First-principles data

| formula | space group | theory | formation enthalpy [eV/atom] |
|---|---|---|---|
| SiSe | Cmc21 | DFT-r2SCAN | -0.3 |
| Mg2Cd3TeS4 | Cm | DFT-r2SCAN | -1.1 |